A lanthanum-on-gallium substitution in wurtzite GaN (electrically neutral, 1x10^20 defects/cc) was studied in HSE06 (partly with r2SCAN force constants) + T-matrix and Boltzmann transport (remark: the same calculation in r2SCAN missed its lab check; from a small supercell, whose images affect the defect strongly), where its average inverse relaxation time for phonon-defect scattering at 1 THz (force-constant change ΔK only) equals 0.27 ns⁻¹, its average inverse relaxation time for phonon-defect scattering at 1.5 THz (force-constant change ΔK only) equals 1.6 ns⁻¹, its average inverse relaxation time for phonon-defect scattering at 2 THz (force-constant change ΔK only) equals 6.9 ns⁻¹, its average inverse relaxation time for phonon-defect scattering at 3 THz (force-constant change ΔK only) equals 130 ns⁻¹, its average inverse relaxation time for phonon-defect scattering at 4 THz (force-constant change ΔK only) equals 93 ns⁻¹ and its average inverse relaxation time for phonon-defect scattering at 6 THz (force-constant change ΔK only) equals 39 ns⁻¹. The reaction Hf(NMe2)4 → Hf(NMe2)3* + NMe2* (Hf(NMe2)4 = tetrakis(dimethylamido)hafnium) at a full inhibitor layer of benzenethiol (bound by PhSH → C6H5* + S* + ½ H2; 2.0 per nm²) on clean W(110) (A = 1.48 nm², P = 10 Pa) was studied in transition-state theory on optB88-vdW//r2SCAN+rVV10 (remark: not checked against measurements; the inhibitors move aside, over an unknown barrier; the product can fall back, so it assumes a further step that takes 1 s; with estimated vibrations), where its log10 of the net rate per site in s⁻¹ at 150 °C, ignoring competing reactions equals -11.5, its log10 of the net rate per site in s⁻¹ at 250 °C, ignoring competing reactions equals -11.4 and its log10 of the net rate per site in s⁻¹ at 350 °C, ignoring competing reactions equals -12.7.